Calculated properties

r2SCAN gives F_O in monoclinic ZrO2 (4e site, 3 Zr + 1 O neighbors, mean distance 2.21 Å) a number of unpaired spins in charge state +1 of 0.0 and a number of unpaired spins in charge state 0 of 1.
r2SCAN+rVV10 gives H on Te's site in 2H-MoTe2 (space group P63/mmc) (remark: the spin is unsure) a number of unpaired spins in charge state +1 of 0.0, a number of unpaired spins in charge state 0 of 1 and a H site-projected magnetic moment inside the PAW augmentation sphere, defect charge 0 of 0.00 μ_B.
r2SCAN gives Ag_C in 4H-SiC (substitutional site 2b, coordination number 4 with Si ligands, mean bond length at the site 1.88 Å) (remark: the spin is unsure) a number of unpaired spins in charge state +3 of 0.0, a number of unpaired spins in charge state +2 of 1 and a number of unpaired spins in charge state -1 of 0.0.
r2SCAN predicts that Rh_Si in beta-Si3N4 (remark: the spin is unsure) has a number of unpaired spins in charge state +1 of 0.0, a number of unpaired spins in charge state 0 of 1, a number of unpaired spins in charge state -1 of 2, a number of unpaired spins in charge state -2 of 3, a number of unpaired spins in charge state -4 of 1 and a number of unpaired spins in charge state -5 of 0.0.
r2SCAN gives Sr_Al in zinc-blende AlAs (space group F-43m, no. 216) a number of unpaired spins in charge state +1 of 0.0, a number of unpaired spins in charge state 0 of 1 and a number of unpaired spins in charge state -1 of 0.0.
r2SCAN predicts that Mo_i in tetragonal PbTiO3 (remark: the spin is unsure; a lower state may be missing) has a number of unpaired spins in charge state +6 of 0.0, a number of unpaired spins in charge state +5 of 1, a number of unpaired spins in charge state +4 of 2, a number of unpaired spins in charge state +2 of 4, a Mo site-projected magnetic moment inside the PAW augmentation sphere, defect charge +5 of 0.76 μ_B and a Mo site-projected magnetic moment inside the PAW augmentation sphere, defect charge +4 of 1.45 μ_B.
r2SCAN predicts that La_C in diamond (C) has a number of unpaired spins in charge state +2 of 1, a number of unpaired spins in charge state +1 of 0.0, a number of unpaired spins in charge state 0 of 1, a number of unpaired spins in charge state -1 of 0.0, a La site-projected magnetic moment inside the PAW augmentation sphere, defect charge +2 of 0.20 μ_B and a La site-projected magnetic moment inside the PAW augmentation sphere, defect charge 0 of 0.19 μ_B.
r2SCAN gives N_i in rock-salt MgO (remark: the spin is unsure; a lower state may be missing) a number of unpaired spins in charge state +3 of 0.0, a number of unpaired spins in charge state +1 of 2, a number of unpaired spins in charge state 0 of 1, a number of unpaired spins in charge state -1 of 0.0, a N site-projected magnetic moment inside the PAW augmentation sphere, defect charge +1 of 0.85 μ_B and a N site-projected magnetic moment inside the PAW augmentation sphere, defect charge 0 of 0.45 μ_B.